Computed values

When ordered HgSe0.5Te0.5 in No. 160 is calculated with PET-OMAD-S (machine-learned potential), the softest optical mode frequency at q = 0 (negative if unstable) is 14.99 1/cm.
When rock-salt HfN in Fm-3m (+0.8% uniaxial strain along [110]) is calculated with DFT (PBEsol), the softest optical mode frequency at q = 0 (negative if unstable) is 496.7 1/cm, the electron-phonon coupling parameter is 0.727 and the electron mean free path λ (300 K) is 5.955 nm.